| formula | symmetry | system | functional | remark | result |
|---|---|---|---|---|---|
| Hf2ZnIn | - | thin film exposing the (110) face, ≈8-Å-thick layer | DFT-PBEsol | - | E_vac − EF 3.98 eV |
| Ca2NbN3 (100) surface | No. 15 | 9.2 Å thick film | DFT-PBEsol | - | ionisation energy 4.62 eV |
| Y8GeSe3S3 | No. 166 | neutral C in an interstitial position, supercell size: 30 atoms, reference: pure elements | hybrid DFT (HSE06) | doubtful: it includes the strain energy of another functional's geometry | E_f -0.95 eV |
| LaPtNi4 | No. 65 | - | DFT (r2SCAN) | - | volume 14.9 Å³ per atom |
| MnZnCr4S8 | F-43m | neutral S vacancy (next to 3 Cr and 1 Zn), 28-atom cell | DFT (r2SCAN) | - | average nearest-neighbor outward relaxation at the defect site -0.032 Å; maximum host-atom displacement Δr_max 0.230 Å |
| RbHgF2Br (010) surface | No. 11 | 9.7 Å thick film | hybrid DFT (HSE06) | - | computed energy band gap 3.81 eV |
| Cs2CaICl3 | No. 71 | - | hybrid DFT (HSE06) | - | enthalpy of formation -2.15 eV/atom |
| In3PSb2 | No. 164 | neutral In interstitial, 24 atoms per supercell | hybrid DFT (HSE06) | - | density of states within about 0.4 eV of the Fermi energy 0.356 states/eV per atom |
| AuAg5Zn6 (010) surface | No. 65 | 6.6 Å thick film | DFT (r2SCAN) | - | surface formation energy 0.99 J/m^2 |
| ordered Mg0.5Zn0.5Pd | No. 139 | neutral Zn vacancy defect, 32 atoms per supercell | MS0 | - | density of states within about 0.4 eV of the Fermi energy 0.241 states/eV per atom |
| Hf3S5Te | P31m | neutral S-on-Te antisite, 54-atom cell | HSE06+D3(BJ) | - | computed largest energy gap near the Fermi level 1.558 eV; computed HOMO-LUMO gap 1.558 eV |
| Co3PtNi2 (100) surface | No. 12 | 11.4 Å thick film | HSE12s | doubtful: the run may have ended in a false, metastable or unconverged electronic or spin state | magnetic moment 1.54 μB/atom |
| IrCoCuAl (110) surface | No. 216 | 4.1 Å thick film | vdW-DF | - | computed energy band gap 0.00 eV |
| YGa3 | No. 221 | neutral Ga vacancy defect, 32-atom simulation cell, Y-rich chemical potentials | DFT (LDA) | doubtful: it includes the strain energy of another functional's geometry | E_f 0.56 eV |
| TaW2Mo | Immm | (010) surface, 6.7 Å film | r2SCAN+SOC | - | density of states within about 0.2 eV of the Fermi energy 0.893 states/eV per atom |
| InGa7P5As3 | Cm | neutral P vacancy (site 5 of 5), 32-atom cell, from the pure elements | DFT-PBEsol | - | E_f 3.03 eV |